First-principles data

Crystal & Symmetry & System & Functional & Result \\
\hline
I₆NaU & #5 & - & r2SCAN+U & mean atomic volume 45.5 Å³ per atom \\
AsBa₄S₂ & #63 & - & r2SCAN+rVV10 & normalized volume derivative of the magnetic moment, (V/M)(dM/dV) 0.34; K 34.0 GPa \\
B₆RhZr₂ & #55 & - & r2SCAN & ρλ along the worst axis 38.1 ×10⁻¹⁶ Ω m² \\
Y4MgCr3O12 & P-1 & - & r2SCAN+U & Bader partial charge averaged over Y sites 2.24 e; Bader partial charge averaged over Mg sites 1.75 e; Bader partial charge averaged over Cr sites 1.92 e; Bader partial charge averaged over O sites -1.37 e \\
Ag₆Ca₅Y & #65 & - & r2SCAN & ωp 4.92 eV; r.m.s. Fermi speed 5.59 ×10⁵ m/s; λ × ρ0 12.3 ×10⁻¹⁶ Ω m²; ħω_p,min 4.52 eV; largest principal plasma frequency 5.24 eV; resistivity × MFP along the best axis 11.0 ×10⁻¹⁶ Ω m² \\
AlO₄V & #82 & - & r2SCAN & calculated band gap 3.83 eV \\
Ga₂LaNi & #65 & - & r2SCAN & elastic constant C11 170 GPa; elastic constant C12 52.1 GPa; elastic constant C13 49.2 GPa; elastic constant C22 184 GPa; elastic constant C23 58.4 GPa; elastic constant C33 147 GPa \\
F₄NpO & #87 & - & HSE06 & calculated Eg^dir 3.91 eV \\
BaAgIn4 & Cmcm & - & r2SCAN & spectral width of the hyperbolic regime 0.00 eV; average interband ε₂ between 800 and 2500 nm 62 \\
Sc₈Ti & #139 & - & r2SCAN & calculated band gap 0.00 eV \\
FH₃KO₄P & #14 & - & r2SCAN & electric field gradient Vzz at F 15.9 ×10²¹ V/m²; ηQ(F) 0.04 \\
C₄H₈AgBF₄S₂ & #2 & - & r2SCAN+rVV10 & Bader partial charge averaged over Ag sites 0.47 e; Bader partial charge averaged over B sites 2.51 e; Bader partial charge averaged over C sites -0.10 e; Bader partial charge averaged over H sites 0.10 e; Bader partial charge averaged over S sites 0.05 e; Bader partial charge averaged over F sites -0.87 e \\
BiCaFS₂ & #129 & - & r2SCAN+rVV10 & electric field gradient Vzz at Ca 1.83 ×10²¹ V/m²; ηQ(Ca) 0.00; Ca quadrupolar coupling constant CQ (absolute value) 1.80 MHz; highest zero-field quadrupole resonance frequency of the Ca nuclei 0.386 MHz; electric field gradient Vzz at Bi -52.8 ×10²¹ V/m²; ηQ(Bi) 0.00 \\
weberite-type AlF₇Na₂Zn & - & - & r2SCAN & bulk modulus B 71 GPa \\
Cu₆F₁₁O & #1 & - & r2SCAN shifted to the HSE06 gap & refractive index (589 nm, 39° from c) 2.15; refractive index (589 nm, 51° from c) 2.46; real part of the refractive index at 589 nm with the electric field 52° off the b axis 2.73 \\
HfMnPtRu & #216 & - & r2SCAN & ωp 2.93 eV; r.m.s. Fermi speed 4.74 ×10⁵ m/s; λ × ρ0 30.7 ×10⁻¹⁶ Ω m²; spin polarization of the current 43 % \\
NaYSn2Br8 & P2/m & 119Sn Mössbauer spectrum & r2SCAN+rVV10 & chemical isomer shift of tin relative to SnO₂ or CaSnO₃ 4.20 mm/s; quadrupole splitting (QS) at the Sn site 0.31 mm/s; electric field gradient Vzz at Sn -3.32 ×10²¹ V/m²; ηQ(Sn) 0.91 \\
Ag2CdZnF8 & P-1 & - & HSE06 & largest absolute integrated magnetization in any Ag atomic sphere 0.63 μ_B \\
SiZnZr₄ & #124 & - & r2SCAN & electric field gradient Vzz at Zr 6.64 ×10²¹ V/m²; ηQ(Zr) 0.03; Zr quadrupolar coupling constant CQ (absolute value) 28.3 MHz; highest zero-field quadrupole resonance frequency of the Zr nuclei 8.48 MHz; electric field gradient Vzz at Zn 5.06 ×10²¹ V/m²; ηQ(Zn) 0.00 \\
BaSSe & #63 & - & r2SCAN+rVV10 & density 4.56 g/cm3 \\
tetragonal perovskite KNbO₃ & - & - & HSE06 & calculated band gap 2.90 eV \\
Cu₂Ni₇Sc₃ & #166 & - & r2SCAN & electric field gradient Vzz at Cu -4.19 ×10²¹ V/m²; ηQ(Cu) 0.00; Cu quadrupolar coupling constant CQ (absolute value) 22.3 MHz; highest zero-field quadrupole resonance frequency of the Cu nuclei 11.1 MHz \\
AgF & #11 & - & r2SCAN & ε″ (interband, 0.5 eV) 0.01; ε″ (interband, 0.75 eV) 0.01; ε″ (interband, 1 eV) 0.00; ε″ (interband, 1.25 eV) 0.04; ε″ (interband, 1.5 eV) 0.46; ε″ (interband, 2 eV) 1.6 \\
Pt₄Si₃TiY₂ & #115 & - & r2SCAN & mean Y Bader volume 14.8 Å^3; mean Ti Bader volume 10.1 Å^3; mean Pt Bader volume 24.2 Å^3; mean Si Bader volume 13.1 Å^3 \\